DFT results

sublimation 1/2 Ga2(C7H17N2O)2(Me)4(s) → GaC9H23N2O(g) (C7H17N2O has SMILES CN(C)CC([O-])CN(C)C), molecular crystal, space group P-1, 1 formula unit per primitive cell, hypothetical packing copied from the In analogue, an ordered model of a disordered crystal; PBE0-D4//rev-vdW-DF2 (remark: the same calculation in rev-vdW-DF2 missed its lab check on differences between like compounds); static energy of sublimation ΔE_sub, phonons and molecular vibrations excluded: 108.2 kJ/mol; sublimation enthalpy at 298 K from the static energy with a −2RT correction: 103.2 kJ/mol
clean Pt(111) surface, reaction Hf(NMe2)4 → C8H23HfN4* + H* (by C-H scission; Hf(NMe2)4 = tetrakis(dimethylamido)hafnium) at a full inhibitor layer of bis(dimethylamino)dimethylsilane (bound by SiMe2(NMe2)2 → SiC6H17N2* + ½ H2; 1.2 per nm²), in-plane cell area 1.67 nm²; r2SCAN+rVV10 (remark: an unconfirmed saddle; other bonds change too); Bader charge of the reacting C atom at the transition state: 0.56 e; Bader charge of the reacting H atom at the transition state: -0.01 e
a-SiO₂ (4.1 OH/nm²), etch step (*O)3SiF + PF3(g) → (*O)2SiF2 + *OPF2 (PF3 breaking the Si-O back bond), Si site with initial bond lengths Si-F 1.58 Å and Si-O 1.60, 1.61, 1.63 Å, breaking the 1.63 Å bond, 1.45 nm² cell; transition-state theory on rev-vdW-DF2//r2SCAN+rVV10 (remark: r2SCAN+rVV10 missed its lab check on barriers; one patch of a glass that a learned potential made; one site of one small amorphous model; the reference surface relaxed to a lower form; the surface is metastable, as it has a lower form); log10(r/s⁻¹) for barrier crossing per vacant site from the gas at 1 Torr and 25 °C: -25.5; log10(r/s⁻¹) for barrier crossing per vacant site from the gas at 1 Torr and 250 °C: -14.4; log10(r/s⁻¹) for barrier crossing per vacant site from the gas at 1 Torr and 600 °C: -8.2; log10 of the rate constant in s⁻¹ for reaction from the adsorbed state at 25 °C: -20.3; log10 of the rate constant in s⁻¹ for reaction from the adsorbed state at 250 °C: -7.0; log10 of the rate constant in s⁻¹ for reaction from the adsorbed state at 600 °C: 0.2
Ga₂O₃ in the amorphous phase, Ga atom (bonded to 4 O at 1.79 to 1.89 Å), defect-free quenched configuration #2; HSE06 on r2SCAN geometries (remark: such values missed their lab check; a learned potential made the glass; the sign means little, as η is near 1); ⁷¹Ga NMR quadrupolar coupling parameter C_Q: 14.7 MHz
low-density amorphous structure of InGaZnO₄ at 5.53 grams per cubic centimetre, O atom (neighbours Zn at 1.86 Å (which has 3 O), In at 2.03 Å (4 O), In at 2.19 Å (6 O); 2.82 Å from the defect) at an O vacancy (charge +2; the missing O was bonded to 2 In and 1 Ga; nearest metals In at 2.4 Å, In at 2.5 Å, Ga at 2.9 Å, Ga at 3.0 Å and Zn at 3.1 Å); r2SCAN meta-GGA (remark: not checked against measurements; a learned potential made the glass; without the cell's charged background, about 0.2 eV higher per unit of positive charge; with the core hole its sign may differ); initial-state oxygen 1s core-electron binding energy minus its mean value in the film without defects: 0.59 eV; O 1s BE shift (initial state only, same atom, defective minus pristine): 0.59 eV
individual Cu ad-atom on Cu(111) whose topmost layer has one in four atoms replaced by Zr; DFT (PBEsol) (remark: the same calculation in r2SCAN+rVV10 missed its lab check on metal adatoms; the added element's arrangement is assumed); adatom binding energy relative to the free atom (negative = bound): -3.561 eV
bare Ru(0001) vs. a-HfO₂ (6.7 OH/nm²), initial uptake of tricarbonyl(trimethylenemethane)ruthenium after the inhibitor acetic acid (100 Pa; a layer with a one-molecule gap in each cell wherever it stays), P_prec = 10 Pa; transition-state theory on rev-vdW-DF2//r2SCAN+rVV10 (no better than guessing on published processes) (remark: this method missed its lab check on sticking probabilities; first steps on ideal surfaces, not a film's selectivity; one patch of a glass that a learned potential made; the limits are for a further step that takes 1 s or no time; this approach missed its lab check on selectivity; uptake on HfO2 may be too high; uptake on Ru(0001) is rough); lower bound on the uptake rate on Ru(0001) relative to that on HfO₂ at 150 °C, as log10: -6.8; upper bound for the uptake rate on Ru(0001) relative to that on HfO₂, as log10, at 150 °C: -5.4
gas-phase reaction ZnPh2 → ZnPh + Ph; a collision-limit estimate on ωB97M(2)//PBE0-D3(BJ) (remark: not checked against measurements); log10(k∞,max/s⁻¹) at 200 °C: -19.8; log10(k∞,max/s⁻¹) at 300 °C: -12.9; log10(k∞,max/s⁻¹) at 400 °C: -8.0